{"compound": "AlCpI2 adsorbed on Al/Ni-terminated NiAl(110)", "method": "rev-vdW-DF2", "remark": "some starts fell apart, so it may be short-lived", "shortest Al-Ni distance (adsorbate Al, surface Ni) [Å]": 2.30, "shortest Al(adsorbate)–Al(surface) bond length [Å]": 3.14, "shortest I-Ni distance (adsorbate I, surface Ni) [Å]": 2.80, "shortest I-Al distance (adsorbate I, surface Al) [Å]": 2.96, "maximum C-C bond length within the adsorbate [Å]": 1.46, "aluminum–carbon bond length in the adsorbate [Å]": 2.06}
{"compound": "Al(Me-amd)(CH3) adsorbed on Ni(111)", "system": "Me-amd: N,N'-dimethylacetamidinate", "method": "rev-vdW-DF2", "shortest Al-Ni distance (adsorbate Al, surface Ni) [Å]": 2.35, "shortest N-Ni distance (adsorbate N, surface Ni) [Å]": 1.97, "shortest C-Ni distance (adsorbate C, surface Ni) [Å]": 2.03, "longest Al–C bond in the adsorbed species [Å]": 2.51, "aluminum–nitrogen bond length in the adsorbate [Å]": 1.97, "longest C–N bond in the adsorbed species [Å]": 1.46}